First-principles data

A neutral iron vacancy (V_Fe) in Fe₄AlSi₃ (iron aluminum silicide) (P4/mmm) (32-atom supercell, referenced to the pure elements) was studied in r2SCAN+rVV10 (remark: doubtful: it includes the strain energy of another functional's geometry), where its ΔEf equals 1.51 eV.
A neutral yttrium vacancy (V_Y) in Y₂IrNiAl intermetallic (Imm2) (30-atom supercell, referenced to the pure elements) was studied in DFT-r2SCAN, where its ΔEf equals 2.90 eV.
Within MS1, a neutral germanium-on-tin antisite (Ge_Sn) in SnSi₃CGe₃ (Pmm2) (32-atom supercell, referenced to the pure elements) (remark: doubtful: it includes the strain energy of another functional's geometry) is found to have a ΔEf of -0.61 eV.
A neutral hydrogen vacancy (V_H) (site 3 of 3) in BaH₄O₃ (Pmc2₁) (32-atom supercell, referenced to the pure elements) was studied in DFT (LDA) (remark: doubtful: it includes the strain energy of another functional's geometry), where its ΔEf equals 3.50 eV.
Within DFT-PBEsol, a neutral oxygen vacancy (V_O) (site 2 of 8) in Mg₃In₂SnO₈ (magnesium indium tin oxide) (Cm) (28-atom supercell, referenced to the pure elements) is found to have a ΔEf of 4.28 eV.
Within DFT-HSE06, a neutral silver vacancy (V_Ag) (site 1 of 2) in Ag₃SiTe₄ (Pmn2₁) (32-atom supercell, referenced to the pure elements) (remark: doubtful: it includes the strain energy of another functional's geometry) is found to have a ΔEf of 0.95 eV.
A neutral aluminum-on-antimony antisite (Al_Sb) (next to 4 Ga) in Ga₃AlAs₂Sb₂ (Pm) (32-atom supercell, referenced to the pure elements) was studied in SCAN+rVV10 (remark: doubtful: it includes the strain energy of another functional's geometry), where its ΔEf equals 1.47 eV.
Within DFT-r2SCAN, a neutral Y vacancy (next to 3 As and 3 Te) in Y8SbAs3Te4 (R-3m) (32-atom cell, from the pure elements) is found to have a ΔEf of 2.37 eV.
Within optB88-vdW, a neutral tellurium-on-bismuth antisite (Te_Bi) in MgBi₂Te₄ (magnesium bismuth telluride) (R-3m) (28-atom supercell, referenced to the pure elements) (remark: doubtful: it includes the strain energy of another functional's geometry) is found to have a ΔEf of 1.40 eV.
Within SG4, a neutral silicon vacancy (V_Si) (site 6 of 7) in GeSi₁₃ (Imm2) (supercell of 70 atoms, under germanium-rich conditions) (remark: doubtful: it includes the strain energy of another functional's geometry) is found to have a ΔEf of 3.17 eV.
A neutral copper vacancy (V_Cu) in YCu₂Sb₂S₂O₄ (I4/mmm) (44-atom supercell, referenced to the pure elements) was studied in PET-OMat-S (machine-learned potential) (remark: doubtful: it includes the strain energy of another functional's geometry), where its ΔEf equals 0.83 eV.
Within DFT-HSE06, a neutral As vacancy in Ga2Al2P3As (Pm) (32-atom cell, from the pure elements) (remark: doubtful: it includes the strain energy of another functional's geometry) is found to have a ΔEf of 4.07 eV.
Within DFT-PBEsol, a neutral Pd vacancy (site 2 of 3) in Ba2LaPd4Sn3 (P-4m2) (30-atom cell, from the pure elements) is found to have a ΔEf of 1.26 eV.
Within DFT-HSE06, a neutral interstitial oxygen atom (Oᵢ) in CaAu₂ intermetallic (Imma) (supercell of 24 atoms, under calcium-rich conditions) (remark: doubtful: it includes the strain energy of another functional's geometry) is found to have a ΔEf of -2.15 eV.
The neutral aluminum self-interstitial (Alᵢ) in Ga₆AlAs₄Sb₃ (P1) (28-atom supercell, referenced to the pure elements) was studied in DFT-PBEsol (remark: doubtful), where its ΔEf equals 2.23 eV.
Within r2SCAN+rVV10, a neutral oxygen vacancy (V_O) (3-fold site) in Ca₂MnSbO₆ (C2/m) (40-atom supercell, referenced to the pure elements) (remark: not the ground state) is found to have a ΔEf of 3.75 eV.
A neutral tin vacancy (V_Sn) in Ba₃Pt₇Sn₂ intermetallic (C2/m) (36-atom supercell, referenced to the pure elements) was studied in PET-OMAD-S (machine-learned potential), where its ΔEf equals 1.37 eV.
A neutral sulfur-on-tin antisite (S_Sn) in WTiSn₂S₈ (tungsten titanium tin sulfide) (C2/m) (24-atom supercell, referenced to the pure elements) was studied in PET-OMat-S (machine-learned potential) (remark: doubtful: the cell's symmetry or starting geometry may have kept it from a lower structure), where its ΔEf equals 2.67 eV.
Within DFT-r2SCAN, a neutral silicon vacancy (V_Si) (next to 4 Mo, 2 Si and 4 Ta) in Ta₂WMo₂Si₃ (tantalum tungsten molybdenum silicide) (C2/c) (32-atom supercell, referenced to the pure elements) is found to have a ΔEf of 2.72 eV.
A neutral sulfur vacancy (V_S) (site 1 of 4) in Cd₅ZnS₄Se₂ (P3m1) (36-atom supercell, referenced to the pure elements) was studied in PET-OMat-S (machine-learned potential), where its ΔEf equals 2.80 eV.
A neutral boron vacancy (V_B) in InAl₂BP₄ (R3m) (32-atom supercell, referenced to the pure elements) was studied in DFT-r2SCAN, where its ΔEf equals 1.22 eV.
A neutral nitrogen vacancy (Vac_N) (site 1 of 5) in TaNb₃VN₅ (tantalum niobium vanadium nitride) (Amm2) (50-atom supercell, referenced to the pure elements) was studied in DFT-r2SCAN, where its ΔEf equals 4.00 eV.
A neutral indium vacancy (V_In) (next to 3 In and 6 Ni) in RhNi₅In₃Sn₃ intermetallic (Pmm2) (24-atom supercell, referenced to the pure elements) was studied in DFT-HSE06 (remark: doubtful: it includes the strain energy of another functional's geometry), where its ΔEf equals 2.07 eV.
Within r2SCAN+D3(BJ)+SOC, a neutral platinum vacancy (V_Pt) (next to 6 Ag and 6 Pt) in Pt₃Ag₂ intermetallic (R-3m) (supercell of 35 atoms, under platinum-rich conditions) (remark: doubtful: it includes the strain energy of another functional's geometry) is found to have a ΔEf of 1.94 eV.